Simulation summary

Hf$_4$Ta$_4$Ga$_3$Si (space group P2) by PBEsol → density of electronic states g(E) within roughly 0.4 eV on either side of the Fermi level 0.456 states/eV per atom, shear modulus (VRH average) 109.6 GPa, Hill-averaged Young's modulus 270.6 GPa, highest Gamma-point phonon wavenumber of the calculated cell 361.0 1/cm, enthalpy of mixing ΔH$_{mix}$ from the Ima2 end members HfTaGa and HfTaSi -5.739 meV atom⁻¹, Hill-averaged Poisson ratio 0.234